With r²SCAN molecular dynamics, we obtain for one impact of a neutral 15 eV He atom on bare W(100) (incident along the normal, on a line that passes 0.77 Å from W at the top and 1.23 Å from W 1.5 Å below the top, slab at 0 K, depths below the host's highest atom, negative above it) (remark: one trajectory, not a mean) a net potential-energy increase ΔEp after 0.5 fs of 0.03 eV, a net potential-energy increase ΔEp after 2.9 fs of 0.12 eV, a net potential-energy increase ΔEp after 5.3 fs of 0.32 eV, a net potential-energy increase ΔEp after 7.8 fs of 1.21 eV, a net potential-energy increase ΔEp after 11.1 fs of 9.76 eV and a net potential-energy increase ΔEp after 14.1 fs of 3.25 eV.
With r²SCAN molecular dynamics, we obtain for the recoil ejection of SiH from the surface of Si(111) surface with every top-layer atom capped by a single H (kick 25° from the outward normal at a random open azimuth to the group SiH as a whole, which has 3 Si-Si bonds to the surface and whose Si lies 1.50 Å below the highest atom, 1.15 nm² cell at 0 K, one trajectory after a recoil of 10.03 eV) a net potential-energy increase ΔEp after 93.36 fs of 7.59 eV, a net potential-energy increase ΔEp after 119.26 fs of 7.45 eV and a net potential-energy increase ΔEp after 149.94 fs of 7.25 eV.
With r²SCAN molecular dynamics, we obtain for the recoil ejection of Cl from the surface of amorphous HfO2 with 6.7 OH per nm², then modified (OH replaced by Cl: 0.8 per nm²) (kick along the outward normal to the Cl atom, which has 1 Cl-Hf bond to the surface and is outermost, 1.19 nm² cell at 0 K, one trajectory after a recoil of 6.414 eV) (remark: the fragment may still share charge with the slab where its flight was stopped; a learned potential made the glass) a net potential-energy increase ΔEp after 8.8 fs of 0.56 eV, a net potential-energy increase ΔEp after 17.8 fs of 1.36 eV, a net potential-energy increase ΔEp after 28.3 fs of 2.14 eV, a net potential-energy increase ΔEp after 38.8 fs of 2.77 eV and a net potential-energy increase ΔEp after 50.8 fs of 3.30 eV.
With r²SCAN molecular dynamics, we obtain for one impact of a neutral 56 eV Ar atom on C(0001) (graphite) (incident along the normal, on a line that passes 0.70 Å from C at the top and 0.72 Å from C at the top, slab at 0 K, depths below the host's highest atom, negative above it) (remark: the total energy wasn't well conserved; one trajectory, not a mean) a net potential-energy increase ΔEp after 27.4 fs of 26.31 eV, a net potential-energy increase ΔEp after 38.1 fs of 35.32 eV, a net potential-energy increase ΔEp after 149.8 fs of 15.87 eV, a net potential-energy increase ΔEp after 326.8 fs of 16.22 eV, a net potential-energy increase ΔEp after 480.6 fs of 18.74 eV and a net potential-energy increase ΔEp after 693.3 fs of 14.80 eV.